Calculated properties

CdS3SeZn3 (Pma2), substitutional indium impurity at the cadmium site, 1-in-4 replacement | HSE | calculated widest DOS gap near the Fermi level EF: 2.343 eV | calculated gap between the highest occupied and lowest unoccupied levels: 0.000 eV
MoRh2 (Pnma), (001)-oriented surface, film thickness 4.1 Å | r²SCAN | mean density of states in a window of roughly ±0.2 eV centred on EF: 0.958 states/eV per atom
Ga2LaPd2Sc (P-3m1), (10-10)-oriented surface, film thickness 7.7 Å | vdW-DF (remark: doubtful: it includes the strain energy of another functional's geometry) | surface energy γ: 1.2 J/m2
NpOSe (P4/nmm), substitutional antimony impurity at the selenium site, 1-in-8 replacement | PBEsol+U | cell spin magnetic moment: 27.25 Bohr magnetons | maximum site-projected spin moment: 3.139 Bohr magnetons
Br3F4IRb4 (Amm2) | r²SCAN | electron effective mass m*: 1.28 m_0
Cr3Ga2Mn (P4mm), substitutional tin impurity at the gallium site (next to 6 Cr, 4 Ga and 4 Mn), 1-in-8 replacement | r²SCAN | ΔE_sub: 1.3 eV
F2O6P2Zr (P-3), neutral native fluorine interstitial, 33 atoms per supercell, pure elements as reference | rev-vdW-DF2 | formation energy E_f: 0.1 eV
PtV (P4/mmm), (101)-oriented surface, film thickness 11.0 Å | r²SCAN | calculated electronic band gap: 0.0 eV